Computed values

the reaction O2* → 2 O* on Ru(0001) precovered with 1.3 (Cp) per nm², 1.59 nm² cell by rev-vdW-DF2 => O-O distance in the transition state (breaking bond) 1.57 Å, magnitude of the transition state's imaginary frequency (rigid slab) 310 cm-1, net Bader charge on the adsorbate in the transition state -0.99 e, zero-point correction to the forward barrier -0.03 eV
OH-covered am-InGaZnO$_4$ in a rearranged geometry, with 1.7 × 10¹⁴ OH/cm² replaced by Br, reaction OH(surface) + HBr(g) → Br(surface) + H2O(g), A = 1.16 nm² per surface cell by rev-vdW-DF2//r²SCAN+rVV10 (remark: not checked against measurements; one patch of a glass that a learned potential made) => mean reaction energy (from zero up to this coverage) -0.93 eV, mean reaction energy (from 0.9 per nm² up to this coverage) -0.76 eV
removal of one iodine atom from an isolated InH$_2$I molecule to leave InH$_2$ by CCSD(T)//ωB97X-D3(BJ) (remark: not checked against measurements) => bond dissociation energy at 0 K 3.03 eV
I loss from cyclic CH(SiI$_3$)CHCHCHCH* to cyclic CH(SiI$_2$)CHCHCHCH* and adsorbed I on Si-terminated TaSi$_2$(10$\bar{1}$2) by harmonic transition-state theory on r²SCAN+rVV10//rev-vdW-DF2 (remark: the same calculation in rev-vdW-DF2 missed its lab check on barriers; the surface itself rearranges) => log10 of the backward rate constant in s⁻¹ (300 °C, per site at unit coverages) -10.0
a-In$_2$O$_3$, In atom (bonded to 5 O at 2.07 to 2.18 Å), pristine, quenched model 4 by DFT-r2SCAN (remark: such values missed their lab check, which had only other elements; a learned potential made the glass) => quadrupole coupling C_Q of ¹¹⁵In 206 MHz, field-gradient asymmetry η 0.86
a-SiO$_2$ slab with 4.1 surface OH per nm², isopropoxodimethylaluminium adsorbed on a full inhibitor layer of acetic acid (bound by AcOH + OH* → C2H3O2* + H2O; 3.4 per nm²), slab cell with a surface area of 1.45 nm² by HSE06-D3(BJ)//r²SCAN+rVV10 (remark: not checked against measurements; one patch of a glass that a learned potential made; the slab has a lower form) => molecular adsorption energy (negative if bound) -1.44 eV
wet-etch step in which HF in water breaks the Ga-N bond of the GaN cluster model GaCl$_2$(H$_2$O)-NH$_2$, 3 extra explicit H2O, [etchant] = 1 M, incoming ligand coordinates to the metal first by B3LYP-D4/C-PCM (remark: this method missed its lab check; the metal has fewer neighbors than in many solids, so may react far more easily than its film; the metal may hold too few waters; ωB97M-V's barriers on metals are below measured ones) => Gibbs energy rise at 25 °C (between the two points that set ωB97M-V's barrier) 46.6 kJ/mol
gas-phase electron-impact dissociative ionization ZnF + e⁻ → Zn⁺ + F + 2e⁻ by ωB97M-V//ωB97X-D3(BJ) (remark: not checked against measurements) => thermochemical threshold energy at 0 K 12.32 eV